DFT results

| formula | space group | method | lowest optical phonon frequency at Γ (imaginary shown as negative) [cm-1] |
|---|---|---|---|
| ordered Hf0.5Ti0.5B2 | I-4m2 | PBEsol | 249.5 |
| V2CSn MAX phase | - | PET-MAD-S 1.6 (machine-learned potential) | 76.82 |
| Ba2GeNAs | P21/m | PBEsol | 52.47 |
| Ru-Ir-Ni compound Ru4Ir4Ni | I4/mmm | PBEsol | 128.0 |
| indium gallium aluminum phosphide (InGaAlP3) | Cc | PBEsol | 64.59 |
| HfNiSi | R-3m | PBEsol | 20.86 |
| mercury bismuth arsenide (HgBiAs) | R3m | PBEsol | 49.79 |
| Cu2GaAsSe4 | I-42m | PBEsol | 42.99 |